Computed values

- MgB2ZrO6 (space group No. 148), -2.25% (0001) biaxial strain, out-of-plane dimension fixed: PBEsol strain energy 14.34 meV atom⁻¹, direction-averaged in-plane stress σ_ip (positive for tension) -10.31 GPa
- cubic BP, +3% (001) biaxial strain, out-of-plane dimension fixed: LDA strain energy 26.30 meV atom⁻¹, direction-averaged in-plane stress σ_ip (positive for tension) 11.69 GPa
- ordered W0.5Mo0.5O3 (space group No. 6), -1% biaxial strain parallel to (001): rev-vdW-DF2 strain energy 2.579 meV atom⁻¹, direction-averaged in-plane stress σ_ip (positive for tension) -3.196 GPa
- ordered In0.6Al0.4P (space group No. 160), +1.2% biaxial strain parallel to (0001): GFN1-xTB (tight binding) strain energy 2.651 meV atom⁻¹, direction-averaged in-plane stress σ_ip (positive for tension) 1.459 GPa
- ordered Ge0.5Si0.5C (space group No. 156), -1% biaxial strain parallel to (0001): GFN1-xTB (tight binding) strain energy 3.379 meV atom⁻¹, direction-averaged in-plane stress σ_ip (positive for tension) -4.632 GPa
- MgZr2O5 (space group Cmcm), +1.5% biaxial strain in the (001) plane, other dimensions held: MACE-MPA-0 (machine-learned potential) strain energy 6.422 meV atom⁻¹, direction-averaged in-plane stress σ_ip (positive for tension) 4.719 GPa
- SbAsP2 (space group No. 1), +4.5% shear, axes [010] and [100]: MACE-MPA-0+D3(BJ) (machine-learned potential) strain energy 7.054 meV atom⁻¹, shear stress σ_s 2.324 GPa
- Li2FeNi3O8 (space group No. 166), +2.25% biaxial strain parallel to (0001): SevenNet-l3i5 (machine-learned potential) strain energy 5.847 meV atom⁻¹, direction-averaged in-plane stress σ_ip (positive for tension) 4.154 GPa